Computed values

At the RPBE on rescaled r²SCAN geometries level, the F–vacancy complex in V [Im-3m] (F in 5-fold V coordination) (remark: not checked against measurements; run without spin, though r2SCAN would give the crystal moments) shows a binding energy of interstitial fluorine to the vacancy excluding ZPE (positive for attraction) of 1.40 eV and an energy released when the vacancy captures an interstitial F atom (positive if exothermic, with r²SCAN zero-point correction) of 1.41 eV.